DFT results

C DB backed by three Si atoms near the interface of SiO$_{2}$ with the polar faces of 4H-SiC, interface model 3, 0.7 Å into the 4H-SiC from interface 2, the C face, (000-1), of 4H-SiC against SiO2, total charge +1, reaction: C-H → bare C + H in a nearby bond by HSE06 + transition-state theory with a kT/h prefactor (remark: one path at one site in one model; the bonds that change differ from those named; the products have a lower arrangement; this method missed its lab check) → log10 of the zero-point-corrected reverse rate per second (at 125 °C) 4.7, log10 of the zero-point-corrected reverse rate per second (at 400 °C) 8.3
Ge DB with Ge_2O backbonding near the SiO$_{2}$/Ge(001) interface, 0.6 Å into the Ge from interface 1, total charge 0, reaction: Ge• + HCl → Ge-Cl + H by HSE06 + transition-state theory with a kT/h prefactor (remark: one path at one site in one model; a route with other bond changes is lower; the released atom ends up bonded, not free; an end point may not be fully relaxed; may include a change elsewhere in the stack; more than one step, with one saddle converged; not checked against measurements) → log10 of the zero-point-corrected reverse rate per second (at 125 °C) 5.2, log10 of the zero-point-corrected reverse rate per second (at 400 °C) 8.6
an O vacancy near the interface of orthorhombic Hf0.5Zr0.5O2(100) on amorphous SiO2, 3.0 Å into the orthorhombic Hf0.5Zr0.5O2 from interface 1, total charge +2, reaction: H in the O vacancy + H on a nearby anion → the vacancy + H2 by HSE06 + transition-state theory with a kT/h prefactor (remark: one path at one site in one model; not checked against measurements) → log10 of the zero-point-corrected reverse rate per second (at 125 °C) 9.5, log10 of the zero-point-corrected reverse rate per second (at 400 °C) 11.1